DFT results

intermetallic Co4Pd (Immm), (010) surface, 5.3 Å thick layer by PBE → work function 4.64 eV
Hf2ZrCN2 (Imm2), (010) surface, 9.1 Å thick layer by PBEsol → work function 2.57 eV
tantalum niobium phosphide (TaNbP4) (Cm), (010) surface, 4.9 Å thick layer by revTPSS → work function 4.32 eV
orthorhombic manganese phosphide, (001) surface, 5.8 Å thick layer by LDA → work function 5.12 eV
intermetallic OsRuAl4 (C2/m), (100) surface, 12.5 Å thick layer by HSE06 (remark: doubtful: the k-mesh, or the interpolation on it, may be too coarse) → work function 2.94 eV
intermetallic HfNi, (001)-oriented slab, approx. thickness 10 Å, Zr instead of the outermost Hf by PBE+SOC → work function 3.38 eV
tantalum tungsten sulfide (TaWS4), isolated sheet by WC → work function 5.85 eV
yttrium aluminum tin silicide (Y2AlSnSi2) (C2/m), (010) surface, 6.2 Å thick layer by PBEsol → work function 3.76 eV